Q: What does HSE06 on r2SCAN geometries give for an O atom (bonded to 3 In; to 3 In and 1 Zn without the defect; 2.25 Å from the defect) at an O vacancy (charge +2; the missing O was bonded to 2 In, 1 Ga and 1 Zn; nearest metals Ga at 2.1 Å, In at 2.4 Å, Zn at 2.6 Å, In at 2.8 Å and Zn at 3.2 Å) in InGaZnO4 in the amorphous phase (remark: such values missed their lab check; a learned potential made the glass; includes a lasting rearrangement of the glass)?
A: The nuclear quadrupole coupling constant C_Q of ¹⁷O is 4.15 MHz.

Task: estimate the HSE06 on r2SCAN geometries result for an O atom (bonded to 1 In and 2 Ga; to 2 In and 2 Ga without the defect; 3.92 Å from the defect) at an O vacancy (charge +2; the missing O was bonded to 1 In and 2 Ga; nearest metals Ga at 1.7 Å, Ga at 1.9 Å, In at 2.2 Å, In at 3.2 Å and Ga at 3.5 Å) in amorphous In-Ga oxide (In:Ga = 1:2) (remark: such values missed their lab check; a learned potential made the glass).
Answer: nuclear quadrupole coupling constant C_Q of ¹⁷O 4.83 MHz

Q: What does HSE06 on r2SCAN geometries give for an O atom (bonded to 4 In at 2.06 to 2.26 Å) in amorphous In-Ga oxide (In:Ga = 3:1) (defect-free, quenched sample 2) (remark: such values missed their lab check; a learned potential made the glass)?
A: The nuclear quadrupole coupling constant C_Q of ¹⁷O is -2.84 MHz.

Q: What does r2SCAN with semicore states give for an O atom (bonded to 1 In, 1 Ga and 2 Zn at 1.88 to 2.33 Å) in non-crystalline In–Ga–Zn oxide with [In]:[Ga]:[Zn] = 1:1:2 (defect-free, quenched sample 4) (remark: such values missed their lab check; a learned potential made the glass)?
A: The nuclear quadrupole coupling constant C_Q of ¹⁷O is -2.94 MHz.

Q: What does r²SCAN give for an O atom (bonded to 2 In and 1 Ga; 2.63 Å from the defect) at interstitial H (charge -1; as H on metal; nearest metals In at 1.8 Å, In at 2.0 Å, Ga at 2.1 Å, In at 2.6 Å and In at 3.5 Å) in non-crystalline In–Ga–Zn oxide with [In]:[Ga]:[Zn] = 4:2:3 (remark: such values missed their lab check; a learned potential made the glass; usually not the lowest form at this charge)?
A: The nuclear quadrupole coupling constant C_Q of ¹⁷O is 5.49 MHz and the asymmetry parameter of the nuclear quadrupole interaction is 0.28.

Task: estimate the r²SCAN result for an O atom (bonded to 2 In and 1 Ga; 2.91 Å from the defect) at an O vacancy (charge 0; the missing O was bonded to 4 In; nearest metals In at 1.6 Å, In at 2.0 Å, In at 2.2 Å, In at 2.6 Å and Ga at 3.7 Å) in amorphous In-Ga-Zn oxide (In:Ga:Zn = 4:1:1) (remark: such values missed their lab check; a learned potential made the glass; it may ionize in a larger cell).
Answer: nuclear quadrupole coupling constant C_Q of ¹⁷O 5.07 MHz and asymmetry parameter of the nuclear quadrupole interaction 0.03

Q: What does HSE06 on r2SCAN geometries give for an O atom (bonded to 1 In, 1 Ga and 2 Zn; 2.85 Å from the defect) at an O vacancy holding two H (charge +2; as one H on metal and a hydroxyl; the missing O was bonded to 2 In and 2 Zn; nearest metals Zn at 1.9 Å, In at 2.2 Å, In at 2.2 Å, Zn at 2.6 Å and Zn at 3.5 Å) in non-crystalline In–Ga–Zn oxide with [In]:[Ga]:[Zn] = 2:1:1 (remark: such values missed their lab check; a learned potential made the glass)?
A: The nuclear quadrupole coupling constant C_Q of ¹⁷O is -2.59 MHz.

Q: What does HSE06 on r2SCAN geometries give for an O atom (bonded to 1 Ga and 3 Zn; 3.66 Å from the defect) at interstitial H (charge +1; as a hydroxyl; nearest metals Zn at 2.2 Å, Zn at 2.4 Å, Ga at 2.4 Å, Zn at 2.5 Å and Zn at 2.5 Å) in non-crystalline In–Ga–Zn oxide with [In]:[Ga]:[Zn] = 1:3:2 (remark: such values missed their lab check; a learned potential made the glass)?
A: The nuclear quadrupole coupling constant C_Q of ¹⁷O is -3.26 MHz.

Task: estimate the HSE06 on r2SCAN geometries result for an O atom (bonded to 4 In at 2.15 to 2.33 Å) in In2O3 in the amorphous phase (defect-free, quenched sample 4) (remark: such values missed their lab check; a learned potential made the glass).
Answer: nuclear quadrupole coupling constant C_Q of ¹⁷O 3.58 MHz

Q: What does HSE06 on r2SCAN geometries give for an O atom (bonded to 1 In, 1 Ga and 1 Zn at 1.85 to 2.19 Å) in non-crystalline In–Ga–Zn oxide with [In]:[Ga]:[Zn] = 3:1:2 (defect-free, quenched sample 1) (remark: such values missed their lab check; a learned potential made the glass; the sign means little, as η is near 1)?
A: The nuclear quadrupole coupling constant C_Q of ¹⁷O is 5.02 MHz.

Task: estimate the LAK on r2SCAN geometries result for an O atom (bonded to 1 In, 1 Ga and 2 Zn; 3.67 Å from the defect) at an O vacancy holding one H (charge -1; as H on metal; the missing O was bonded to 2 In and 2 Zn; nearest metals Ga at 1.6 Å, In at 1.6 Å, Zn at 2.1 Å, Ga at 3.2 Å and Zn at 3.4 Å) in non-crystalline In–Ga–Zn oxide with [In]:[Ga]:[Zn] = 3:1:1 (remark: such values missed their lab check; a learned potential made the glass; it may ionize in a larger cell; metals trap two of the electrons, and in HSE06 such forms are almost never as stable as charge +1).
Answer: nuclear quadrupole coupling constant C_Q of ¹⁷O -2.41 MHz

Task: estimate the r²SCAN result for an O atom (bonded to 3 Ga; 1.85 Å from the defect) at interstitial H (charge -1; as a hydroxyl; nearest metals Ga at 2.4 Å, Ga at 2.5 Å, Ga at 2.5 Å, Ga at 2.6 Å and Ga at 2.9 Å) in Ga2O3 in the amorphous phase (remark: such values missed their lab check; a learned potential made the glass; metals trap two of the electrons, and in HSE06 such forms are almost never as stable as charge +1).
Answer: nuclear quadrupole coupling constant C_Q of ¹⁷O 4.17 MHz and asymmetry parameter of the nuclear quadrupole interaction 0.33

Task: estimate the HSE06 on r2SCAN geometries result for an O atom (bonded to 3 Ga at 1.82 to 2.22 Å) in amorphous Ga-Zn oxide (Ga:Zn = 5:1) (defect-free, quenched sample 1) (remark: such values missed their lab check; a learned potential made the glass).
Answer: nuclear quadrupole coupling constant C_Q of ¹⁷O 5.45 MHz

Task: estimate the LAK on r2SCAN geometries result for an O atom (bonded to 1 In, 1 Ga and 2 Zn; to 1 In, 1 Ga and 1 Zn without the defect; 3.15 Å from the defect) at an O vacancy (charge 0; the missing O was bonded to 2 In, 1 Ga and 1 Zn; nearest metals Zn at 1.5 Å, In at 1.9 Å, Ga at 2.5 Å, In at 2.6 Å and Zn at 3.1 Å) in non-crystalline In–Ga–Zn oxide with [In]:[Ga]:[Zn] = 2:1:2 (remark: such values missed their lab check; a learned potential made the glass).
Answer: nuclear quadrupole coupling constant C_Q of ¹⁷O 3.14 MHz